Within r²SCAN+U, Pb2InNpCl8 (No. 10) is found to have a cell volume per atom of 33.4 Å^3/atom.

LiTl3Zr2S6 (No. 12) was studied in HSE06, where its calculated direct band gap equals 1.99 eV, its calculated Eg (with SOC) equals 1.39 eV and its calculated direct band gap with SOC equals 1.82 eV.

Within r²SCAN+U, CaFe3O(PO4)3 (No. 11) is found to have a mh* along b of 1.2 m0 and a hole effective mass at 2 degrees from the direction perpendicular to the bc plane of 30 m0.

BaTcO4Br (No. 12) was studied in r²SCAN+rVV10, where its effective hole mass along the crystallographic c axis equals 0.74 m0.

Rb4Ce3NpS8 (No. 166) was studied in r²SCAN+rVV10, where its formation energy equals -2.08 eV/atom.

V2Pd9Ga (No. 123) was studied in r2SCAN, where its worst-axis ρ0λ equals 47.2 ×10⁻¹⁶ Ω m².

Sr3Ir2Ge4 (No. 12) was studied in r2SCAN, where its mean Sr Bader volume equals 19.2 Å3, its mean Ir Bader volume equals 25.8 Å3 and its mean Ge Bader volume equals 24.8 Å3.

(N2H5)(H2PO4) (No. 19) was studied in r²SCAN+rVV10 shifted to the HSE06 gap, where its n(0) equals 1.55, its clamped-ion dielectric permittivity ε(∞) equals 2.41, its real part of the complex refractive index at 589 nm equals 1.56, its long-wavelength birefringence equals 0.010, its double refraction for 589 nm light equals 0.010 and its Abbe's number equals 86.

Within r²SCAN+rVV10 shifted to the HSE06 gap, C17H11NO (No. 2) is found to have a n(0) of 1.95, a clamped-ion dielectric permittivity ε(∞) of 3.80, a real part of the complex refractive index at 589 nm of 2.09, a long-wavelength birefringence of 0.683, a double refraction for 589 nm light of 0.910 and a direct absorption edge (α = 1 μm⁻¹) of 2.92 eV.

Within r2SCAN, La12Fe6Ge (No. 204) is found to have an EFG tensor eigenvalue Vzz for Ge of -2.47 ×10²¹ V/m², a (Vxx − Vyy)/Vzz at the Ge site of 0.94, a Ge quadrupolar coupling constant CQ (absolute value) of 11.7 MHz and a highest-frequency Ge NQR line of 1.81 MHz.

CsTh2(PO4)3 (C2/c) was studied in r²SCAN shifted to the HSE06 gap, where its n(0) equals 1.74, its clamped-ion dielectric permittivity ε(∞) equals 3.01, its real part of the complex refractive index at 589 nm equals 1.75, its long-wavelength birefringence equals 0.041, its double refraction for 589 nm light equals 0.042 and its Abbe's number equals 69.

Within r2SCAN, Ta6SnSb (No. 200) is found to have a n(Ta 5d) per atom summed over filled states of 4.1, a band center ε_5d − EF of occupied Ta states of -1.94 eV, a n(Sn 5s) per atom summed over filled states of 1.2, a band center ε_5s − EF of occupied Sn states of -8.71 eV, a n(Sn 5p) per atom summed over filled states of 3.0 and a band center ε_5p − EF of occupied Sn states of -3.59 eV.

CuPdZr2F11 (No. 12) was studied in r2SCAN, where its Zr quadrupolar coupling constant CQ (absolute value) equals 36.7 MHz and its highest-frequency Zr NQR line equals 11.0 MHz.

Within r²SCAN+rVV10, C6H13NO2 (P1) is found to have an effective mass of electrons of 11.00 m0.

BaCuAs (No. 194) was studied in HSE06 with spin–orbit coupling, where its smallest principal electron effective mass equals 0.36 m0, its me* (heaviest direction) equals 0.51 m0, its conduction-band density-of-states effective mass equals 0.85 m0, its effective density of states in the conduction band at room temperature equals 2e+19 cm⁻³, its hole mass equals 0.21 m0 and its hole effective mass along the lightest direction equals 0.16 m0.

Within r²SCAN+U, Ni2ScSbO6 (No. 146) is found to have a Nv at room temperature of 1.5e+21 cm⁻³, an energy offset ΔE to the next same-spin valence band of 0.00 eV and a depth of the opposite-spin valence-band top below the VBM of 0.06 eV.

The Mössbauer signal from 119Sn nuclei in Sc3SnO (No. 127) was studied in r2SCAN, where its Sn isomer shift δ (vs. CaSnO3 or SnO2) equals 1.60 mm/s, its electric quadrupole splitting at the tin nucleus equals -0.83 mm/s, its EFG tensor eigenvalue Vzz for Sn equals 9.35 ×10²¹ V/m² and its (Vxx − Vyy)/Vzz at the Sn site equals 0.68.

Within r2SCAN, Cu7Ag (No. 139) is found to have a worst-axis ρ0λ of 7.41 ×10⁻¹⁶ Ω m².

ZrNiAs (Pnma) was studied in r2SCAN, where its ε″ (interband, 0.5 eV) equals 43, its ε″ (interband, 0.75 eV) equals 33, its ε″ (interband, 1 eV) equals 25, its ε″ (interband, 1.25 eV) equals 20, its ε″ (interband, 1.5 eV) equals 20 and its ε″ (interband, 2 eV) equals 19.

Sr3AuI3 (P21/m) was studied in r²SCAN+rVV10, where its unscreened plasma frequency equals 0.55 eV, its Fermi velocity vF (rms) equals 2.27 ×10⁵ m/s, its figure of merit ρ0λ equals 436 ×10⁻¹⁶ Ω m², its min. plasma freq. equals 0.23 eV, its highest plasma frequency ωp in any direction equals 0.89 eV and its resistivity × MFP along the best axis equals 188 ×10⁻¹⁶ Ω m².

Within r²SCAN+rVV10 shifted to the HSE06 gap, Cs2LiVS4 (No. 70) is found to have a n(0) of 2.09, a clamped-ion dielectric permittivity ε(∞) of 4.37, a real part of the complex refractive index at 589 nm of 2.25, a long-wavelength birefringence of 0.056, a double refraction for 589 nm light of 0.102 and a direct absorption edge (α = 1 μm⁻¹) of 2.83 eV.

Within r2SCAN, Mg5Sn6 (No. 71) is found to have a n(Sn 5s) per atom summed over filled states of 1.8, a band center ε_5s − EF of occupied Sn states of -7.11 eV, a n(Sn 5p) per atom summed over filled states of 3.1 and a band center ε_5p − EF of occupied Sn states of -2.95 eV.

Within r2SCAN, Sc2MgNi3 (P4/mmm) is found to have an ε″ (interband, 3 eV) of 15 and an ε″ (interband, 5 eV) of 9.1.

Within r2SCAN, Zr2Pd5Pt5 (No. 12) is found to have a formation energy of -0.72 eV/atom.

Within r2SCAN, CoMn2S4 (No. 12) is found to have a Co-3d N(EF) per eV per Co atom of 0.81, a Mn-3d N(EF) per eV per Mn atom of 0.31 and a S-3p N(EF) per eV per S atom of 0.27.

Within r2SCAN, RbSb(AsO4)2 (P-3) is found to have an in-plane (ab) hole effective mass of 6.4 m0 and an effective hole mass along the crystallographic c axis of 2.3 m0.

CsLiAm2O4 (No. 63) was studied in r2SCAN, where its nearest-neighbour Li–O distance equals 1.97 Å, its nearest-neighbour Am–O distance equals 2.30 Å and its nearest-neighbour Cs–O distance equals 3.16 Å.

Na2Co5Mo4O16Cl4 (No. 2) was studied in r²SCAN+U, where its K/G equals 2.36, its longitudinal elastic wave velocity (vl) equals 5.16 km/s, its shear sound velocity equals 2.69 km/s, its average acoustic velocity equals 3.01 km/s, its ΘD equals 360 K and its κ_min equals 0.95 W m-1 K-1.

AlPS4 (No. 112) was studied in r²SCAN+rVV10, where its nearest-neighbour P–S distance equals 2.06 Å and its nearest-neighbour Al–S distance equals 2.26 Å.

Within r2SCAN, Ti2Co2Cu2GaAl (No. 115) is found to have a nearest-neighbour Co–Al distance of 2.56 Å, a nearest-neighbour Cu–Ga distance of 2.56 Å, a nearest-neighbour Ti–Co distance of 2.56 Å and a nearest-neighbour Ti–Cu distance of 2.56 Å.

Within r²SCAN+rVV10, BaBi4O6Br2 (No. 139) is found to have a density of states at the Fermi level of 0.10 per eV per atom.

Within r²SCAN+rVV10, dimorphite (As4S3) is found to have an effective hole mass along the crystallographic c axis of 0.79 m0, a mh* along b of 1.2 m0 and a mh* along a of 5.8 m0.